Calculated properties

monoclinic LiNiO2 (No. 12) | r2SCAN+U | D_calc 4.85 g/cm3 | energy above the lowest-energy combination of other phases 7 meV per atom [expt.: LiNiO2 (layered, R-3m): density 4.8 g/cm³ (theoretical (crystallographic) density)]
orthorhombic Y3GaTe6 (No. 36), temperature: 900, bands: hse06, carriers: holes, doping: 19 | phonons at Γ and the response to a field (r2SCAN) | AMSET input static dielectric constant ε0 14.8 | effective polar phonon energy 22 meV
orthorhombic Bi2Ti2O7 (No. 19) | DFT-HSE06 | lattice thermal conductivity along the a axis at 300 K from the Boltzmann transport equation with HSE06 1.45 W m-1 K-1 | b-axis lattice thermal conductivity at 300 K (HSE06, phonon BTE) 1.29 W m-1 K-1 | c-axis lattice thermal conductivity at 300 K from the Boltzmann transport equation with HSE06 1.46 W m-1 K-1 | HSE06 BTE mean free path Λ50 at 50% thermal conductivity accumulation at 300 K 1.9 nm | average isotopically pure lattice thermal conductivity at 300 K (BTE, HSE06) 1.41 W m-1 K-1 | four-phonon scattering fraction for heat-carrying phonons at 300 K (BTE, HSE06) 15.7 %
cubic Sc2O3 (No. 206), gap: HSE06, wavelength: 589, thickness: 500 | an independent-particle absorption spectrum (r2SCAN, shifted to HSE06's gap) | calculated optical absorption edge minus bandgap 0.56 eV | 589 nm refractive index 2.01 | 589 nm birefringence 0.000 [expt.: refractive index 1.994 (at 589 nm)]
cubic Rh2Si(331) slab (No. 225) | DFT-r2SCAN | work function Φ 4.8 eV
tetragonal MgS (No. 136), temperature: 300 | DFT-r2SCAN | c-axis κ_lat at 300 K from first-principles Boltzmann transport (r²SCAN) 26.16 W m-1 K-1
BaCu2O4 (Pnma) | r2SCAN+U | mean atomic volume 16 Å^3/atom
hexagonal MoCrC2(21-30) slab (No. 187), without spin polarization | DFT-r2SCAN | surface energy σ 3.4 J/m2